DFT results

## ordered PbTe$_{0.25}$S$_{0.75}$ (space group Pm$\bar{3}$m)
PET-OMAD-S (machine-learned potential) results
average volume per atom: 28.0 Å³/atom

## In2TaVO8 (space group Amm2)
DFT-PBEsol results
conduction-band effective mass: 2.62 m₀

## hcp technetium (space group P6$_{3}$/mmc)
DFT-PBE results
near-Fermi-level density of states (DOS, window half-width ≈ 0.2 eV): 0.974 states/eV per atom
average Fermi velocity: 5.189 10⁵ m/s

## BaZrO$_{3}$ (barium zirconate) (space group I4/mcm), neutral vacant Zr site, supercell size: 30 atoms
DFT-PBEsol results
remark: doubtful
total spin magnetic moment of the cell: 3.925 μ_B